Calculated properties

DFT-r2SCAN gives Bi2Al2Ru6Ti6K [P-4m2, no. 115] an elastic shear modulus of 60 GPa and a Young's modulus of elasticity of 144 GPa.
DFT-r2SCAN predicts that CuThPO [P4/nmm, no. 129] has an elastic shear modulus of 81 GPa and a Young's modulus of elasticity of 204 GPa.
DFT-r2SCAN gives TaZr3N4 [Pm-3m, no. 221] an elastic shear modulus of 157 GPa and a Young's modulus of elasticity of 397 GPa.
DFT-r2SCAN predicts that Zn4N2BrCl [I-42m] has an elastic shear modulus of 32 GPa and a Young's modulus of elasticity of 84 GPa.
r2SCAN+rVV10 gives AlBe3Hg3CuTe8 [P-4, no. 81] an elastic shear modulus of 25 GPa and a Young's modulus of elasticity of 65 GPa.
DFT-r2SCAN predicts that AuCa2Si3 [Fmmm, no. 69] has an elastic shear modulus of 55 GPa and a Young's modulus of elasticity of 132 GPa.
DFT-r2SCAN predicts that Ta3HfN6 [P2_1/m, no. 11] has an elastic shear modulus of 150 GPa and a Young's modulus of elasticity of 386 GPa.
DFT-r2SCAN gives Gd6O(CO3)6(OH)4 [P3, no. 143] an elastic shear modulus of 48 GPa and a Young's modulus of elasticity of 125 GPa.
DFT-r2SCAN predicts that MgBaPF [P4/nmm, no. 129] has an elastic shear modulus of 31 GPa and a Young's modulus of elasticity of 78 GPa.
r2SCAN+rVV10 predicts that SnCsTe2 [P-1, no. 2] has an elastic shear modulus of 5 GPa and a Young's modulus of elasticity of 13 GPa.
r2SCAN+U predicts that Ti3FeO8 [Immm, no. 71] has an elastic shear modulus of 98 GPa and a Young's modulus of elasticity of 254 GPa.
DFT-r2SCAN gives Al2Mo3B12 [Cmmm, no. 65] an elastic shear modulus of 130 GPa and a Young's modulus of elasticity of 323 GPa.
DFT-r2SCAN gives RePdN2 [P6_3/mmc, no. 194] an elastic shear modulus of 139 GPa and a Young's modulus of elasticity of 359 GPa.
DFT-r2SCAN gives NiTi3 [P4_2/nbc, no. 133] an elastic shear modulus of 29 GPa and a Young's modulus of elasticity of 81 GPa.
r2SCAN+rVV10 gives CdMg2Se3 [Cc, no. 9] an elastic shear modulus of 16 GPa and a Young's modulus of elasticity of 44 GPa.
r2SCAN+U gives CuMn2AlO6 [P-1] an elastic shear modulus of 52 GPa and a Young's modulus of elasticity of 135 GPa.
DFT (LDA) gives ZnBe2Ca2SrSi3 [Cmcm, no. 63] an elastic shear modulus of 50 GPa and a Young's modulus of elasticity of 120 GPa.
DFT-r2SCAN predicts that RuSc5S4 [I4/m, no. 87] has an elastic shear modulus of 48 GPa and a Young's modulus of elasticity of 121 GPa.
r2SCAN+rVV10 predicts that Bi2La4O [I4/mmm, no. 139] has an elastic shear modulus of 30 GPa and a Young's modulus of elasticity of 78 GPa.
r2SCAN+rVV10 predicts that MgK4Cl6 [R-3c, no. 167] has an elastic shear modulus of 13 GPa and a Young's modulus of elasticity of 33 GPa.
DFT-r2SCAN predicts that TiWFe4Al2 [I41/amd] has an elastic shear modulus of 163 GPa and a Young's modulus of elasticity of 398 GPa.
r2SCAN+rVV10 predicts that TlS [C2/c] has an elastic shear modulus of 12 GPa and a Young's modulus of elasticity of 30 GPa.
DFT-r2SCAN gives ZrIrZn [Cmcm] an elastic shear modulus of 73 GPa and a Young's modulus of elasticity of 191 GPa.
DFT-r2SCAN gives MgSi16O32 [P2/m, no. 10] an elastic shear modulus of 21 GPa and a Young's modulus of elasticity of 47 GPa.